1. TaMoRuCo5 (Pmm2): LDA (remark: doubtful: it includes the strain energy of another functional's geometry) energy of formation -0.2 eV/atom
2. cubic Laves phase Ni2Hf: SevenNet-l3i5 (machine-learned potential) energy of formation -0.5 eV/atom
3. GaAlAg5Ca (Cmcm): r²SCAN-L (remark: doubtful: it includes the strain energy of another functional's geometry) energy of formation -0.1 eV/atom
4. beta-U2N3: r2SCAN energy of formation -1.6 eV/atom; vs observed: U2N3 (Ia-3): formation enthalpy -169.4 kcal/mol (298 K, dissociation pressure)
5. Al2Cd2S2Se3 (P-3m1): HSE06+D3(BJ) (remark: doubtful: it includes the strain energy of another functional's geometry) energy of formation -0.9 eV/atom
6. W3RuC2N2 (P3m1): PET-OMat-S (machine-learned potential) energy of formation 0.0 eV/atom
7. CoPtNi2Si4 (Amm2), Amm2 order with 50% unlike pairs: PBEsol (remark: doubtful: it relaxed to a cell whose proportions differ from the given one's by over 8%) energy of formation -0.4 eV/atom
8. AlB2-type CrB2 (P6/mmm): LDA energy of formation -0.4 eV/atom; vs observed: formation enthalpy -130 kJ/mol (298 K)
9. Cu3Au2Y3 (P-62m): PBEsol energy of formation -0.4 eV/atom
10. BiAg4 (C2/m): r²SCAN+SOC energy of formation 0.1 eV/atom
11. NiFe5Mn2 (Imm2): MACE-MPA-0 (machine-learned potential) energy of formation 0.1 eV/atom
12. Ta2WSiC4 (P3m1): RPA@r²SCAN energy of formation 0.2 eV/atom
13. Pb2RaP2 (P-3m1): TM energy of formation -0.3 eV/atom
14. MgHg2Zn2Te5 (Imm2): PBEsol energy of formation -0.4 eV/atom
15. SnNiCo2 (P4/mmm): PBEsol energy of formation 0.0 eV/atom
16. RuIr5Ta2Si4 (I4/mmm): vdW-DF2 (remark: doubtful: it includes the strain energy of another functional's geometry) energy of formation -0.3 eV/atom
17. Sn4AlCu3La2 (P-4m2): PET-OMAD-S (machine-learned potential) energy of formation -0.5 eV/atom
18. Sn2TaZrSe8 (P2/m): rev-vdW-DF2 energy of formation -0.7 eV/atom
19. Ga3Pt4HfSr2 (P-4m2): PBEsol energy of formation -0.9 eV/atom
20. SnO2 (Pbca): LDA (remark: doubtful: it includes the strain energy of another functional's geometry) energy of formation -1.9 eV/atom; vs observed: SnO2 (tetragonal, P42/mnm): formation enthalpy -580.7 kJ/mol (298 K)
21. Ta2Ca3O3S4 (P6_3): vdW-DF-cx (remark: doubtful: it includes the strain energy of another functional's geometry) energy of formation -2.3 eV/atom
22. SrBaSb2O6 (Cm): r2SCAN energy of formation -2.3 eV/atom
23. Ga6Ca2SiGe (Amm2): LDA energy of formation -0.4 eV/atom
24. IrAlCo4Ti2 (P4/mmm): optB86b-vdW (remark: doubtful: it includes the strain energy of another functional's geometry) energy of formation -0.5 eV/atom
25. GaHf3C2 (P6_3/mmc): r2SCAN energy of formation -1.0 eV/atom
26. NiCoRu2Sr4Si4 (Aem2): r²SCAN+rVV10 energy of formation -0.5 eV/atom
27. Ta4GaIn3O16 (C2): PBEsol energy of formation -2.5 eV/atom
28. Sr2CdO3 (C2/c): PBEsol+D3(BJ) (remark: doubtful: it includes the strain energy of another functional's geometry) energy of formation -2.5 eV/atom
29. Mn3TaV2 (P4/mmm): MACE-MPA-0 (machine-learned potential) energy of formation -0.3 eV/atom
30. Cd5SSeTe3 (R3m): SCAN (remark: doubtful: it includes the strain energy of another functional's geometry) energy of formation -0.5 eV/atom
31. YMn2Sn2 (I4/mmm): r2SCAN (remark: not the ground state; doubtful) energy of formation -0.4 eV/atom
32. Sn2Nb2S7Se (P3m1): HSE06 (remark: doubtful: it includes the strain energy of another functional's geometry) energy of formation -0.7 eV/atom